DFT results

bare Ta(110), reaction W(CO)5* → W(CO)4* + CO* (further dissociation; following W(CO)6 → W(CO)5* + CO*; the grafted W is bonded to four Ta of the surface), 1.23 nm² cell by r2SCAN+rVV10 (remark: the starting surface has a lower form) => TS bond length of the W–C bond that is cleaved 2.92 Å, minimum possible magnitude of the imaginary frequency at the saddle point 111 cm-1